baddeleyite-type hafnium(IV) oxide, V$_\text{O}$–Mg$_\text{Hf}$, charge +1, spin 1/2, on the O site with 3 Hf at a mean 2.08 Å, about C1 symmetry, nucleus: O with 1 Mg at 2.18 Å and 2 Hf at 2.18 to 2.28 Å, with the most spin | hybrid DFT (HSE06) (remark: this charge is never the stable one) | principal ¹⁷O hyperfine value (smallest in size): 77.7 MHz | principal ¹⁷O hyperfine value (middle in size): 79.1 MHz | principal ¹⁷O hyperfine value (largest in size): -292 MHz | core-polarization part of the isotropic ¹⁷O hyperfine coupling: 105 MHz